Calculated properties

With r2SCAN, we obtain for Y2Hf3CN4 (R-3m) a ΔE$_{f}$ of -1.8 eV per atom.
Calculations on Lu3Th7Pt7Au3Pb7Sn3 (R3m) with r2SCAN+rVV10 yield a ΔE$_{f}$ of -1.0 eV per atom.